| Compound | Symmetry | Method | net magnetic moment μ [Bohr magnetons per atom] |
|---|---|---|---|
| Ba3Nb4O13 | P4/mmm | r2SCAN | 0.0 |
| TaLaO4 | C2/c | r2SCAN | 0.0 |